| compound | system | method | remark | quadrupole coupling C_Q of ¹⁷O [MHz] | field-gradient asymmetry η |
|---|---|---|---|---|---|
| non-crystalline InGaZnO4 | O atom (bonded to 1 In, 1 Ga and 1 Zn; 3.99 Å from the defect) at an O vacancy holding one H (charge -1; as H on metal; the missing O was bonded to 2 Ga and 1 Zn; nearest metals In at 2.0 Å, In at 2.1 Å, In at 2.4 Å, Ga at 2.8 Å and Ga at 3.5 Å) | r2SCAN meta-GGA | such values missed their lab check; a learned potential made the glass; it may ionize in a larger cell; metals trap two of the electrons, and in HSE06 such forms are almost never as stable as charge +1 | 4.80 | 0.43 |